Computed values

We ran transition-state theory on rev-vdW-DF2//r²SCAN+rVV10 on pentakis(dimethylamido)tantalum adsorbed on a full inhibitor layer of (dimethylamino)trimethylsilane (bound by SiMe3(NMe2) + H* → SiC3H9* + C2H7N; 2.8 per nm²) on a-SiO2 slab with 4.1 surface OH per nm² (10 Pa gas pressure, 1.45 nm² cell) (remark: not checked against measurements; one patch of a glass that a learned potential made; the slab has a lower form; with estimated vibrations) and found that its log10 of the equilibrium fractional coverage by the intact molecule, ignoring reactions (250 °C) is -11.0.
When isopropanol adsorbed on clean TiN (100) facet (10 Pa gas pressure, 1.16 nm² cell) is calculated with transition-state theory on optB88-vdW//r²SCAN+rVV10 (remark: not checked against measurements; its electronic state is in doubt), the log10 of the equilibrium fractional coverage by the intact molecule, ignoring reactions (250 °C) is -4.5.
When bis(tert-butylimido)bis(dimethylamido)molybdenum adsorbed on a full inhibitor layer of butylphosphonic acid (bound by BuPO3H2 + OH* → PC4H10O3* + H2O; 5.4 per nm²) on a-Al2O3 slab with 7.2 surface OH per nm² (10 Pa gas pressure, 1.11 nm² cell) is calculated with transition-state theory on r²SCAN+rVV10 (remark: not checked against measurements; crowded by its periodic images; one patch of a glass that a learned potential made; the reference layer relaxed to a lower form; the slab has a lower form; with estimated vibrations), the log10 of the equilibrium fractional coverage by the intact molecule, ignoring reactions (250 °C) is -9.1.
We ran transition-state theory on rev-vdW-DF2//r²SCAN+rVV10 on tetrakis(dimethylamido)molybdenum adsorbed on a full inhibitor layer of (dimethylamino)trimethylsilane (bound by SiMe3(NMe2) → SiC5H14N* + ½ H2; 2.0 per nm²), less one molecule per cell, on clean Mo(110) surface (10 Pa gas pressure, 1.54 nm² cell) (remark: not checked against measurements; with estimated vibrations) and found that its log10 of the equilibrium fractional coverage by the intact molecule, ignoring reactions (250 °C) is 0.0.
When MoO2Cl2 adsorbed on a full inhibitor layer of ethanol (bound by EtOH → C2H5O* + ½ H2; 5.4 per nm²) on bare Co(0001) (1.47 nm² cell, gas at 10 Pa) is calculated with transition-state theory on r²SCAN+rVV10 (remark: not checked against measurements; it binds more strongly between the inhibitors; rates may be too high at low temperature; the adsorbed precursor is ionized, so this holds only at about one per cell; with estimated vibrations), the log10 of the equilibrium fractional coverage by the intact molecule, ignoring reactions (400 °C) is -7.2.
We ran transition-state theory on rev-vdW-DF2//r²SCAN+rVV10 on tetraisopropoxohafnium adsorbed on a full inhibitor layer of bis(dimethylamino)dimethylsilane (bound by SiMe2(NMe2)2 → SiC4H12N* + C2H6N*; 1.3 per nm²), less one molecule per cell, on clean W(110) surface (10 Pa gas pressure, 1.48 nm² cell) (remark: not checked against measurements; with estimated vibrations) and found that its log10 of the equilibrium fractional coverage by the intact molecule, ignoring reactions (250 °C) is 0.0.
We ran transition-state theory on rev-vdW-DF2//r²SCAN+rVV10 on bis(cyclopentadienyl)dimethylhafnium adsorbed on a full inhibitor layer of butanal (bound by butanal → C4H8O*; 0.9 per nm²) on amorphous Si3N4 surface with 4.3 NH2 nm⁻² and 4.3 NH nm⁻² (10 Pa gas pressure, 1.16 nm² cell) (remark: not checked against measurements; one patch of a glass that a learned potential made; the slab has a lower form; with estimated vibrations) and found that its log10 of the equilibrium fractional coverage by the intact molecule, ignoring reactions (250 °C) is -7.4.
We ran transition-state theory on rev-vdW-DF2//r²SCAN+rVV10 on MoCl5 adsorbed on a full inhibitor layer of butanethiol (bound by BuSH + OH* → C4H9S* + H2O; 3.3 per nm²) on a-HfO2 slab with 6.7 surface OH per nm² (10 Pa gas pressure, 1.19 nm² cell) (remark: not checked against measurements; one patch of a glass that a learned potential made; with estimated vibrations) and found that its log10 of the equilibrium fractional coverage by the intact molecule, ignoring reactions (400 °C) is -4.9.